According to PET-MAD-S 1.6 (machine-learned potential), MgAuF3 in Pm-3m has a formation energy from the elements of -2.40 eV/atom.
At the DFT (PBE) level, hexagonal ZrMoS<sub>4</sub> in P-6m2 (remark: doubtful: it includes the strain energy of another functional's geometry) shows a formation energy from the elements of -1.04 eV/atom.
At the RPBE level, Co4HfNbSi4 in Cmmm shows a formation energy from the elements of -0.60 eV/atom.
According to revTPSS, KLaHf2O6 in P4/mmm (remark: doubtful: it includes the strain energy of another functional's geometry) has a formation energy from the elements of -3.31 eV/atom.
At the PET-OMAD-S (machine-learned potential) level, ZrTi7N8 in P2/m shows a formation energy from the elements of -1.94 eV/atom.
At the DFT (PBE) level, monoclinic ordered CdSnAs<sub>0.5</sub>P<sub>1.5</sub> in Pc shows a formation energy from the elements of -0.10 eV/atom.
According to DFT (PBE), cubic Mn<sub>12</sub>Ni<sub>9</sub>Tl<sub>2</sub>P<sub>6</sub> in Fm-3m has a formation energy from the elements of -0.20 eV/atom.
According to DFT (PBE), a sheet of InI has a formation energy from the elements of -0.55 eV/atom.
At the DFT (PBEsol) level, hexagonal NbMoN<sub>2</sub> in P6<sub>3</sub>/mmc (remark: doubtful: it includes the strain energy of another functional's geometry) shows a formation energy from the elements of -0.95 eV/atom.
According to WC, trigonal WVN<sub>2</sub> in P3m1 has a formation energy from the elements of -0.83 eV/atom.
According to r2SCAN meta-GGA, rhombohedral ordered In<sub>0.5</sub>Ga<sub>0.5</sub>AlO<sub>3</sub> in R3 (remark: doubtful: it includes the strain energy of another functional's geometry) has a formation energy from the elements of -2.57 eV/atom.
At the DFT (PBE) level, monoclinic Li<sub>5</sub>SbO<sub>5</sub> in C2/m shows a formation energy from the elements of -1.82 eV/atom.
At the PET-OMat-S+D3(BJ) (machine-learned potential) level, orthorhombic ordered Cs<sub>0.5</sub>Rb<sub>0.5</sub>AlBr<sub>0.5</sub>Cl<sub>2.5</sub> in Imm2 shows a formation energy from the elements of -1.72 eV/atom.
According to DFT (PBE), tetragonal Na<sub>3</sub>BiO<sub>4</sub> in I-42m has a formation energy from the elements of -1.28 eV/atom. In the lab, Na3BiO4 (P2/c) shows a formation enthalpy of -288 kcal/mol, or -1.56 eV/atom (298 K).
At the rVV10 level, CdSnO2 in P4/nmm shows a formation energy from the elements of -1.17 eV/atom.
At the r2SCAN meta-GGA level, tetragonal BaSrRuTiO<sub>6</sub> in P4/nmm (remark: doubtful: it includes the strain energy of another functional's geometry) shows a formation energy from the elements of -2.73 eV/atom.